Computed values

LAK on r2SCAN geometries run on amorphous In-Ga-Zn-O (In:Ga:Zn = 1:3:6), O atom (bonded to 2 In and 1 Zn; 2.92 Å from the defect) at an O vacancy holding one H (charge +1; as H on metal; the missing O was bonded to 2 In, 1 Ga and 1 Zn; nearest metals In at 1.8 Å, Zn at 2.2 Å, Ga at 2.2 Å, In at 2.5 Å and Zn at 3.4 Å) (remark: such values missed their lab check; a learned potential made the glass; includes a lasting rearrangement of the glass) finished: quadrupole coupling C_Q of ¹⁷O = 3.19 MHz
r2SCAN+rVV10 run on amorphous Ta2O5 with 4.7 OH per nm², reaction HfCl4 → HfCl3* + Cl*, 1.27 nm² cell (remark: not checked against measurements; one patch of a glass that a learned potential made; the slab has a lower form) finished: reaction energy (from the separated reactants to the adsorbed products) = -2.20 eV
harmonic transition-state theory on rev-vdW-DF2 run on the reaction (CH3)3CN* → CH3C(CH2)(CH3)N* + H* on Si-terminated Mo3Si(110) (remark: this method missed its lab check on barriers) finished: log10 of the forward rate constant in s⁻¹ (200 °C) = -0.4, log10 of the forward rate constant in s⁻¹ (300 °C) = 1.8, log10 of the forward rate constant in s⁻¹ (400 °C) = 3.4, log10 of the backward rate constant in s⁻¹ (300 °C, per site at unit coverages) = 4.0
ωB97M-V//ωB97X-D3(BJ) run on gaseous C2F6, name: hexafluoroethane finished: adiabatic ionization energy = 12.35 eV
transition-state theory on rev-vdW-DF2 run on isolated He atom on free-standing pristine single-layer 1H-TaS2 (remark: not checked against measurements; rough, by a factor of ten or more; no tunnelling) finished: log10 of the rate of crossing the barrier through the sheet in s⁻¹ (per opening, from the gas at 1 bar, 25 °C) = -48.8, log10 of the prefactor for crossing the barrier through the sheet in s⁻¹ (per opening, from the gas at 1 bar, 25 °C) = 5.8, log10 of the rate of crossing the barrier through the sheet in s⁻¹ (per opening, from the gas at 1 bar, 400 °C) = -17.9, log10 of the prefactor for crossing the barrier through the sheet in s⁻¹ (per opening, from the gas at 1 bar, 400 °C) = 6.3
CCSD(T)//ωB97X-D3(BJ) run on gas-phase dissociative electron attachment e⁻ + GeH2(NCMe) → GeH(NCMe) + H⁻, NCMe: acetonitrile (remark: not checked against measurements) finished: thermochemical threshold energy at 0 K = 2.23 eV
r2SCAN-D4//ωB97X-D3(BJ) run on gaseous GaCl(NH3), name: amminechlorogallium (remark: not checked against measurements) finished: vertical ionization energy = 8.62 eV, adiabatic ionization energy = 7.96 eV
scalar-relativistic Hartree-Fock run on pair of neutral F and Xe atoms in vacuum, lowest electronic state found, head-on collision, by centre-of-mass energy (remark: not checked against measurements) finished: distance of closest approach (at 3 eV) = 1.789 Å, distance of closest approach (at 10 eV) = 1.455 Å, distance of closest approach (at 30 eV) = 1.209 Å, distance of closest approach (at 100 eV) = 0.961 Å, distance of closest approach (at 300 eV) = 0.728 Å, distance of closest approach (at 1000 eV) = 0.4927 Å
B2GP-PLYP-D3(BJ)//ωB97X-D3(BJ) run on ion-pair production in the gas phase (e + InH2Cl → InHCl⁺ + H⁻ + e) (remark: not checked against measurements) finished: thermochemical threshold energy at 0 K = 9.69 eV
r2SCAN-D4//ωB97X-D3(BJ) run on gas-phase dissociative electron attachment e⁻ + Hf(NH2)2(NMe2)2 → Hf(NH2)2(NMe2) + NMe2⁻ (remark: not checked against measurements) finished: thermochemical threshold energy at 0 K = 3.39 eV
r2SCAN+rVV10 run on non-polar orthorhombic (Pbcn) HfO2 with Zr on 50% of the cation sites, with the dopants filling adjacent cation planes in turn, normal to the polar phase's c axis, stress-free, Hf16Zr16O64 cell finished: shortest edge of the pseudocubic cell = 4.952 Å, middle edge of the pseudocubic cell = 5.205 Å, longest edge of the pseudocubic cell = 5.692 Å
PBE0-D3(BJ)/SMD//B3LYP-D4 with no outer waters run on aqueous conversion of [Ce(HO2)(OH)(H2O)5]⁺ (distorted dodecahedral, doublet, ligand bound by 1 O and 1 OH, protonated at coordinated O) to [Ce(HO2)(OH)(H2O)4]⁺ (pentagonal bipyramidal, doublet, ligand bound by 1 O and 1 OH, protonated at coordinated O), balanced by liquid water; ligand, in any protonation state: peroxide (remark: not checked against measurements) finished: standard Gibbs energy change at 25 °C = -13.4 kJ/mol